Computed values

Crystal, Symmetry, Case, Functional, Remark, Result
amorphous InGaZnO4, -, "Zn atom (bonded to 5 O; to 4 O without the defect; 3.03 Å from the defect) at interstitial H (charge -1; as H on metal; nearest metals Ga at 1.8 Å, In at 1.9 Å, Ga at 2.7 Å, Zn at 3.0 Å and In at 3.1 Å)", r2SCAN meta-GGA, "not checked against measurements; a learned potential made the glass; usually not the lowest form at this charge; without the cell's charged background, about 0.2 eV higher per unit of positive charge; with the core hole its sign may differ", initial-state Zn 1s binding-energy shift (relative to its element's mean in the defect-free film) 0.00 eV; initial-state Zn 1s binding-energy shift (relative to the same atom without the defect) -0.27 eV
B substituting for Si at the (110) twin boundary in MnP-type NiSi, -, 2.94 solute atoms per nm², r2SCAN meta-GGA, -, "shortest B-Ni distance 2.14 Å; shortest B-Si distance 2.39 Å; Bader charge of the B solute -0.25 e; expansion normal to the boundary, relative to the clean one -0.17 Å"
Ga2O3 (amorphous), -, "O atom (bonded to 3 Ga; 3.01 Å from the defect) at an O vacancy holding two H (charge 0; as two H on metals; the missing O was bonded to 3 Ga; nearest metals Ga at 1.6 Å, Ga at 1.8 Å, Ga at 2.7 Å, Ga at 2.8 Å and Ga at 3.4 Å)", LAK on r2SCAN geometries, such values missed their lab check; a learned potential made the glass, quadrupole coupling C_Q of ¹⁷O 3.72 MHz
InSb-I, -, "point defect Mo_In, with the pure elements as reservoirs", rev-vdW-DF2 with HSE06 band edges, an unsure finite-size correction; not checked against measurements, formation energy with Fermi level in mid gap 2.63 eV; most stable charge with Fermi level in mid gap 1 e
wurtzite AlN with Ca on 16.7% of the cation sites and Hf on 16.7% of the cation sites, -, "(0001) film at +1% biaxial strain, one quasi-random Al32Ca8Hf8N48 cell", r2SCAN+rVV10, -, density 4.650 g/cm³; effective polar phonon frequency (perpendicular to c) 555 cm-1; effective polar phonon frequency (along c) 463 cm-1
gas-phase dissociative electron attachment e⁻ + Zn(NEt2) → Zn + NEt2⁻, -, -, CCSD(T)//ωB97X-D3(BJ), not checked against measurements, thermochemical threshold energy at 0 K -0.09 eV
bixbyite In2O3, #206, "V_O-C_O complex, charge +1, spin 1/2, about C1 symmetry, nucleus: In with 5 O at 2.18 to 2.26 Å and 1 C at 2.21 Å, 2.21 Å from the atom with the most spin", HSE06 hybrid DFT, this charge is never the stable one; the isotropic part lacks core polarization, isotropic ¹¹⁵In hyperfine coupling a -75.8 MHz; axial ¹¹⁵In hyperfine coupling b (A∥ = a + 2b) 7.81 MHz
short-circuited RuO2(100)/HfO2(001)/RuO2(100) capacitor with a polar Pca2_1 film and O-terminated electrodes, -, "8 cation planes thick, rutile RuO2 strained to fit the film, abrupt single-domain model, polarization counted from cubic fluorite", LDA on r2SCAN+rVV10 geometries, the same calculation in HSE06 missed its lab check; an electrode reconstructed; sensitive to spin, electron barrier (interface that the polarization points away from) 3.47 eV; electron barrier (interface that the polarization points toward) 1.93 eV; hole barrier (interface that the polarization points away from) 0.79 eV; hole barrier (interface that the polarization points toward) 2.33 eV
B in place of one Si atom 5.4 Å below the Sc-terminated ScSi(010) surface, -, axes c < a < b, rev-vdW-DF2, "this method missed its lab check on pure metals; run without spin, though it may be magnetic", "substitution energy (B taken from gaseous BH3 minus 3/2 H2, Si returned to solid Si) -0.09 eV"
orthorhombic IrSi, #62, point defect Si_i, RPBE, "the same calculation in r2SCAN missed its lab check on diffusion in compounds; the perfect crystal would probably distort at 0 K; the crystal distorts easily, so it may depend on the cell; may not be converged with the cell's size", "activation energy of diffusion, formation plus migration (along b, stoichiometric crystal at 300 °C) 3.40 eV; activation energy of diffusion, formation plus migration (along c, stoichiometric crystal at 300 °C) 3.40 eV"
amorphous Si3N4 with 4.3 NH2 and 4.3 NH per nm², -, "reaction C3H7Cl2Si* + H* → C3H8 + Cl2Si* at a full inhibitor layer of trichloro(propyl)silane (bound by Si(nPr)Cl3 + H* → SiC3H7Cl2* + HCl; 2.6 per nm²), 1.16 nm² cell", transition-state theory on HSE06-D3(BJ)//r2SCAN+rVV10, r2SCAN+rVV10 missed its lab check on layers' densities and losses; its edge-sharing tetrahedra may be unusually reactive; one patch of a glass that a learned potential made; the slab has a lower form; with estimated vibrations, log10 of the rate constant of the forward reaction in s⁻¹ (250 °C) -18.0
reaction of adsorbed H2 with adsorbed F to give adsorbed HF and adsorbed H on the (110) surface of IrAl terminated by both Al and Ir, -, -, rev-vdW-DF2, not checked against measurements, reaction energy (each species adsorbed separately) -0.22 eV
Nb, Im-3m, Ca on Nb's site at the top of the slip by 1/2[1-11] on (110), PBEsol on r2SCAN geometries, not checked against measurements, "segregation energy (on the site nearest the fault plane, negative if bound) -0.551 eV"
wurtzite AlN with Zn on 16.7% of the cation sites and Ti on 16.7% of the cation sites, -, "stress-free, one quasi-random Al32Zn8Ti8N48 cell, single domain", r2SCAN meta-GGA, not checked against measurements, "piezoelectric constant e33 1.53 C/m²; piezoelectric constant e31 -0.51 C/m²; piezoelectric constant e15 -0.22 C/m²; piezoelectric constant e31,f of a clamped film -1.13 C/m²"
gaseous AsF2, -, name: arsenic difluoride, binary-encounter-Bethe (BEB) theory on Hartree-Fock orbitals with an ωB97M-V threshold, not checked against measurements, total electron-impact ionization cross section at 70 eV 4.80 Å²; total electron-impact ionization cross section at 100 eV 4.95 Å²; total electron-impact ionization cross section at 200 eV 4.31 Å²; total electron-impact ionization cross section at 500 eV 2.74 Å²; total electron-impact ionization cross section at 1000 eV 1.72 Å²
"bare, unpassivated (001) surface of the C54 polymorph of TiSi2", -, "Si atom (bonded to 3 C and Cl) of intact adsorbed SiMe3Cl, coverage 0.64 per nm²", PBEsol ΔSCF on r2SCAN+rVV10 geometries, "its lab check passed, but had no case like this; the thin slab distorts; the surface is metastable, as it has a lower form; at best metastable, as a reacted form is lower", "core-level Si 2p3/2 binding energy (from the Fermi level, calibrated to one measured line) 101.97 eV; core-level Si 2p3/2 binding-energy shift (relative to the substrate's own line) 2.81 eV"